Calculated properties

MgAg2 in Cmcm, neutral Ag vacancy, 36-atom cell, Mg-rich by LDA (remark: doubtful: it includes the strain energy of another functional's geometry) => formation energy 0.72 eV
Al6P5N in P31m, neutral P vacancy (site 2 of 2), 36-atom cell, from the pure elements by LDA (remark: doubtful: it includes the strain energy of another functional's geometry) => formation energy 3.99 eV
Sn2SeS3, V_S (q = 0) in a sheet, 36-atom host supercell, chemical potentials taken from the elemental phases by PET-OMat-S (machine-learned potential) => formation energy 1.43 eV
In3AlP2As2 in R3m, neutral Al-on-As antisite (next to 1 Al and 3 In), 32-atom cell, from the pure elements by PBE (remark: doubtful) => formation energy 2.27 eV
Ge3Si7 in P1, V_Si (q = 0) (site 2 of 7), in the germanium-rich limit, using a cell of 30 atoms by PBE (remark: doubtful) => formation energy 3.20 eV
NiCo2S4 in I41/amd, neutral Co vacancy, 28-atom cell, from the pure elements by PBEsol (remark: doubtful: it includes the strain energy of another functional's geometry) => formation energy 2.82 eV
sodium lithium fluoride Na2LiF3 in P-3m1, V_Na (q = 0), 24-atom host supercell, chemical potentials taken from the elemental phases by SCAN (remark: doubtful: it includes the strain energy of another functional's geometry) => formation energy 6.76 eV
Ge7Si3 in Cm, V_Ge (q = 0) (site 6 of 7), in the silicon-rich limit, using a cell of 30 atoms by PBE (remark: doubtful: it includes the strain energy of another functional's geometry) => formation energy 1.79 eV
ZrTi3N4 in Cmmm, neutral N interstitial, 32-atom cell, from the pure elements by SevenNet-0 (machine-learned potential) => formation energy 1.97 eV
Cs4Au6S5 in P31m, neutral Cs interstitial, 30-atom cell, from the pure elements by PBE => formation energy 0.96 eV
InAlSb2 in P3m1, neutral Al-on-Sb antisite (next to 1 Al and 3 In), 36-atom cell, from the pure elements by PET-OMat-S (machine-learned potential) => formation energy 1.62 eV
AlGa2PAs2 in P3m1, Ga_As (q = 0) (next to 4 Ga), 24-atom host supercell, chemical potentials taken from the elemental phases by PBE (remark: doubtful) => formation energy 1.67 eV
Ga3InAs2Sb2 in Amm2, As_Sb (q = 0) (next to 4 Ga), 32-atom host supercell, chemical potentials taken from the elemental phases by SevenNet-l3i5 (machine-learned potential) => formation energy -0.25 eV
TiSiO4 (titanium orthosilicate) in Cmmm, Ti_Si (q = 0), 24-atom host supercell, chemical potentials taken from the elemental phases by PBEsol => formation energy -0.83 eV
SnSi6Ge7 in R3, V_Si (q = 0) (site 1 of 2), 28-atom host supercell, chemical potentials taken from the elemental phases by PBEsol => formation energy 2.53 eV
Fe3AlH in Pm-3m, neutral Al-on-Fe antisite, 40-atom cell, from the pure elements by PBEsol => formation energy 0.26 eV
SiGe in P3m1, V_Ge (q = 0) (next to 1 Ge and 3 Si), in the germanium-rich limit, using a cell of 32 atoms by PET-OMat-S (machine-learned potential) => formation energy 3.13 eV
GeSi2N4 in Pm, neutral N vacancy (site 1 of 8), 28-atom cell, from the pure elements by revPBE+D3(BJ) (remark: doubtful: it includes the strain energy of another functional's geometry) => formation energy 4.95 eV
indium gallium aluminum phosphide In2Ga3AlP6 in P3m1, V_Ga (q = 0) (site 3 of 3), 36-atom host supercell, chemical potentials taken from the elemental phases by r2SCAN+D3(BJ) (remark: doubtful: it includes the strain energy of another functional's geometry) => formation energy 4.97 eV
gamma-CuI in F-43m, neutral I vacancy, 32-atom cell, I-rich by LDA => formation energy 2.99 eV
manganese zinc telluride Mn2ZnTe3 in P-3m1, Zn_Te (q = 0) (next to 6 Mn), 24-atom host supercell, chemical potentials taken from the elemental phases by PBE (remark: doubtful: it includes the strain energy of another functional's geometry) => formation energy 1.24 eV
W2SSe3 in P-1, V_S (q = 0), 24-atom host supercell, chemical potentials taken from the elemental phases by r2SCAN+D3(BJ) => formation energy 3.76 eV
intermetallic PtZnGa2Al2 in R3m, V_Ga (q = 0) (4-fold site), 24-atom host supercell, chemical potentials taken from the elemental phases by MACE-MPA-0 (machine-learned potential) => formation energy 1.17 eV
potassium sodium lithium selenide KNaLi2Se2 in P4mm, Na_K (q = 0), 24-atom host supercell, chemical potentials taken from the elemental phases by PBE => formation energy 0.14 eV